Simulation summary

When AuBGeS4 in I-4 is calculated with DFT (PBEsol), the θ_D from the mean sound velocity is 264.1 K.
When ZrSc5Ru8In2 in P2/m is calculated with DFT (PBEsol), the θ_D from the mean sound velocity is 379.4 K.
When Cs2CoSeSF in Cm is calculated with DFT (PBEsol) (remark: doubtful: it relaxed to a cell whose proportions differ from the given one's by over 8%), the θ_D from the mean sound velocity is 260.7 K.
When Au2CuSn in P4/mmm is calculated with DFT (PBEsol), the θ_D from the mean sound velocity is 150.2 K.
When Ta5W2 in C2/m is calculated with DFT (PBEsol), the θ_D from the mean sound velocity is 278.5 K.
When GaAlSb2 in Cm is calculated with MACE-MPA-0 (machine-learned potential), the θ_D from the mean sound velocity is 249.3 K.
When ReFe2Si3 in Cmmm is calculated with DFT (r2SCAN) (remark: doubtful), the θ_D from the mean sound velocity is 503.4 K.
We ran DFT (PBEsol) on HfIrAg in Cmcm and found that its θ_D from the mean sound velocity is 251.2 K.
We ran DFT (r2SCAN) on Ta4Ga3Al in Pmm2 and found that its θ_D from the mean sound velocity is 334.0 K.
We ran DFT (PBEsol) on VCuGa2 in P4/mmm and found that its θ_D from the mean sound velocity is 446.8 K.
When Ba2SrS3 in P-3m1 is calculated with DFT (PBEsol), the θ_D from the mean sound velocity is 274.6 K.
We ran DFT (r2SCAN) on Al6Sn5 in R-3c and found that its θ_D from the mean sound velocity is 320.3 K.
When MgCdZn2S4 in I-42m is calculated with DFT (PBEsol), the θ_D from the mean sound velocity is 301.8 K.
We ran DFT (r2SCAN) on Rb3SiTe3 in C2/m (with the lattice vectors of K3SiTe3) and found that its θ_D from the mean sound velocity is 158.0 K.
We ran DFT (PBEsol) on LaSc2O4 in Cmcm and found that its θ_D from the mean sound velocity is 568.1 K.
We ran DFT (PBEsol) on YC2 in C2/m and found that its θ_D from the mean sound velocity is 473.2 K.
We ran PET-MAD-S 1.6 (machine-learned potential) on Al5Ga3P4As4 in Cm and found that its θ_D from the mean sound velocity is 402.6 K.
We ran DFT (PBEsol) on InGa3Al3P7 in R3m and found that its θ_D from the mean sound velocity is 433.1 K and its harmonic average of the effective mass of holes over crystal directions is 0.347 m_0.
When TiPtSi in P-62m is calculated with DFT (r2SCAN), the θ_D from the mean sound velocity is 425.6 K.
When Ca2MgAu2 in Immm is calculated with DFT (PBEsol), the θ_D from the mean sound velocity is 204.6 K.
When In2Al2As3Sb in Fmm2 is calculated with SevenNet-0 (machine-learned potential), the θ_D from the mean sound velocity is 230.0 K.
When Sc2Cu2Al in Immm is calculated with DFT (r2SCAN), the θ_D from the mean sound velocity is 341.0 K.
When HgZnS2 in P6_3mc is calculated with DFT (PBEsol), the θ_D from the mean sound velocity is 228.3 K.
When Ga2B4As3Sb3 in P3m1 is calculated with DFT (PBEsol), the θ_D from the mean sound velocity is 424.5 K.